[HSE06] beta-gallium oxide (C2/m), Li_i, in the q = +1 charge state: minimum lithium–oxygen separation r_min = 1.74 angstrom, bond-stretching force constant k between Li and its nearest O neighbor = 7.5 eV/Å², distance from Li to each of its 2nd to 3rd closest O neighbors = 1.84 angstrom, bond-stretching force constant between lithium and each of its 2nd to 3rd closest oxygen atoms = 3.7 eV/Å², d(Li–O) for the 4th nearest O atom = 2.25 angstrom, Li–O stretching force constant for the 4th nearest O atom = -1.1 eV/Å²